According to r2SCAN meta-GGA, MgRhZn (Pm) has a cell volume per atom of 14.6 Å^3/atom.

According to DFT (PBEsol), MgScIrNi (F-43m) has an E_f of -0.53 eV/atom.

At the PET-MAD-S 1.6+D3(BJ) (machine-learned potential) level, Sc2In2Ga3N7 (Cm) shows an E_f of -0.73 eV/atom.

At the MS2 level, WMoSe2Te2 (Cm) shows a mh* (harmonic average over directions) of 1.764 m₀.

According to r2SCAN meta-GGA, a neutral tungsten vacancy (6-fold site) in TaW2MoAs6 (Cm) (30-site supercell) has an average outward displacement of the defect's nearest neighbors of -0.025 Å and a maximum host-atom displacement of 0.134 Å.

At the r2SCAN meta-GGA level, neutral copper on the platinum site in BaPt3Cu2 (P6/mmm) (36-atom supercell, referenced to the pure elements) shows an E_f of 0.74 eV.

According to HSE06+D3, a 2D form of V2CdBr6 (C2/m) (thickness 1 layer) (remark: not the ground state) has a computed electronic band gap of 3.50 eV.

At the LDA (VWN) level, palladium at the rhodium position in L12 NbRh3 (with 16.7% palladium) shows an electronic density of states near the Fermi level (within about 0.4 eV) of 0.650 states/eV per atom.